DFT (LDA) run on InGaAsSb (P3m1, #156), +1.5% shear, axes [0001] and [1-100] finished: lowest Γ-point phonon frequency excluding acoustic modes (imaginary reported as negative) = 38.90 cm⁻¹
MACE-MPA-0 (machine-learned potential) run on Ba2NbTaO6 (P4/mmm) finished: lowest Γ-point phonon frequency excluding acoustic modes (imaginary reported as negative) = 78.04 cm⁻¹
PET-OMAD-S (machine-learned potential) run on KCd4P3 (R-3m), +3% biaxial strain in the (0001) plane, other dimensions held finished: lowest Γ-point phonon frequency excluding acoustic modes (imaginary reported as negative) = 32.43 cm⁻¹
DFT (LDA) run on rutile-type IrO2, +1% [001] uniaxial strain finished: lowest Γ-point phonon frequency excluding acoustic modes (imaginary reported as negative) = 167.2 cm⁻¹
PET-OMat-S (machine-learned potential) run on TiCo2 (Fd-3m), on the lattice of ZrCo2 finished: lowest Γ-point phonon frequency excluding acoustic modes (imaginary reported as negative) = 79.90 cm⁻¹
DFT (PBEsol) run on LiAlS2 (P3m1, #156), +3% (0001) biaxial strain, out-of-plane dimension fixed finished: lowest Γ-point phonon frequency excluding acoustic modes (imaginary reported as negative) = 91.83 cm⁻¹
EAM (force field) run on TiTaAl6 (Cmmm, #65) finished: lowest Γ-point phonon frequency excluding acoustic modes (imaginary reported as negative) = -52.78 cm⁻¹
DFT (PBEsol) run on LaYO3 (P3m1, #156), under 5 GPa finished: lowest Γ-point phonon frequency excluding acoustic modes (imaginary reported as negative) = 127.2 cm⁻¹, average electronic part of the relative permittivity = 4.762
DFT (PBE) run on B1 GaN, biaxial ε∥ = -1.5%, (001) plane finished: lowest Γ-point phonon frequency excluding acoustic modes (imaginary reported as negative) = 74.93 cm⁻¹
CHGNet 0.3.0 (machine-learned potential) run on WSSe, 2D slab, in-plane εxx = εyy = -1.5% finished: lowest Γ-point phonon frequency excluding acoustic modes (imaginary reported as negative) = 155.8 cm⁻¹
DFT (PBEsol) run on cotunnite-type ZrO2 finished: lowest Γ-point phonon frequency excluding acoustic modes (imaginary reported as negative) = 112.7 cm⁻¹, average electronic part of the relative permittivity = 6.279, direction-averaged n(0) = 2.506; vs experiment: ZrO2 (phase not stated): electronic permittivity = 4.8 (from refractive index squared), refractive index = 2.19
PET-OMat-S (machine-learned potential) run on ordered PbS0.5Se0.5 (R-3m, #166) finished: lowest Γ-point phonon frequency excluding acoustic modes (imaginary reported as negative) = 31.27 cm⁻¹
DFT (PBEsol) run on CsInCl2 (Cmcm, #63) finished: lowest Γ-point phonon frequency excluding acoustic modes (imaginary reported as negative) = -54.66 cm⁻¹
MACE-MPA-0 (machine-learned potential) run on CoCuSi2 (Pmc21, #26) finished: lowest Γ-point phonon frequency excluding acoustic modes (imaginary reported as negative) = 120.0 cm⁻¹
Tersoff (force field) run on Si5C3 (P-43m), -3% biaxial strain in the (001) plane finished: lowest Γ-point phonon frequency excluding acoustic modes (imaginary reported as negative) = 402.4 cm⁻¹
DFT (LDA) run on MgLu2O4 (I4/mmm, #139) finished: lowest Γ-point phonon frequency excluding acoustic modes (imaginary reported as negative) = -149.4 cm⁻¹, average electronic part of the relative permittivity = 4.479
RPBE run on LiBaAs (P-6m2), +2.4% biaxial strain in the (0001) plane, other dimensions held finished: lowest Γ-point phonon frequency excluding acoustic modes (imaginary reported as negative) = 62.66 cm⁻¹
DFT (PBE) run on Na2FeO4 (Cmcm, #63), biaxial ε∥ = -0.8%, (001) plane finished: lowest Γ-point phonon frequency excluding acoustic modes (imaginary reported as negative) = -27.80 cm⁻¹
DFT (PBEsol) run on NbP (I41md, #109), +2.25% (001) biaxial strain, out-of-plane dimension fixed finished: lowest Γ-point phonon frequency excluding acoustic modes (imaginary reported as negative) = 169.6 cm⁻¹
MACE-MPA-0+D3(BJ) (machine-learned potential) run on PtS2 (P-3m1, #164), -1.5% [11-20] uniaxial strain (remark: doubtful: it relaxed to a cell whose proportions differ from the given one's by over 8%) finished: lowest Γ-point phonon frequency excluding acoustic modes (imaginary reported as negative) = 277.8 cm⁻¹
DFT (PBE) run on MgSiO3 (C2/m, #12), +1.5% [010] uniaxial strain finished: lowest Γ-point phonon frequency excluding acoustic modes (imaginary reported as negative) = 146.2 cm⁻¹
EAM (force field) run on Ag2Pb (Fm-3m) finished: lowest Γ-point phonon frequency excluding acoustic modes (imaginary reported as negative) = 84.00 cm⁻¹
DFT (r2SCAN) run on α-Tl (remark: doubtful: the k-mesh, or the interpolation on it, may be too coarse) finished: lowest Γ-point phonon frequency excluding acoustic modes (imaginary reported as negative) = 30.82 cm⁻¹
PET-MAD-S 1.6 (machine-learned potential) run on Hg2PCl (P3m1), on the lattice of Cd2PCl finished: lowest Γ-point phonon frequency excluding acoustic modes (imaginary reported as negative) = 12.80 cm⁻¹
PBE+D3(BJ) run on AgLiClBr (P3m1, #156) finished: lowest Γ-point phonon frequency excluding acoustic modes (imaginary reported as negative) = 25.95 cm⁻¹
DFT (PBEsol) run on Ba2SnZrO6 (P4/mmm, #123) finished: lowest Γ-point phonon frequency excluding acoustic modes (imaginary reported as negative) = 87.22 cm⁻¹
DFT (LDA) run on In2NAs (P3m1), on the lattice of In2NP finished: lowest Γ-point phonon frequency excluding acoustic modes (imaginary reported as negative) = 35.12 cm⁻¹
EAM (force field) run on CoFe2Ni (Pmm2) finished: lowest Γ-point phonon frequency excluding acoustic modes (imaginary reported as negative) = 95.52 cm⁻¹
GFN1-xTB (tight binding) run on Bi5SbTe6 (P3m1, #156) finished: lowest Γ-point phonon frequency excluding acoustic modes (imaginary reported as negative) = 15.18 cm⁻¹
PET-OMAD-S (machine-learned potential) run on NbMoN2 (P-6m2, #187) finished: lowest Γ-point phonon frequency excluding acoustic modes (imaginary reported as negative) = 128.7 cm⁻¹
SevenNet-0 (machine-learned potential) run on FeCoB2 (Amm2, #38) finished: lowest Γ-point phonon frequency excluding acoustic modes (imaginary reported as negative) = 182.8 cm⁻¹
PBE+D3(BJ) run on AlCl3 (C2/m, #12), biaxial ε∥ = -1.2%, (001) plane finished: lowest Γ-point phonon frequency excluding acoustic modes (imaginary reported as negative) = 116.3 cm⁻¹, average electronic part of the relative permittivity = 3.128, direction-averaged n(0) = 1.769; vs experiment: unstrained AlCl3 (C2/m): refractive index = 1.56 (at 589 nm)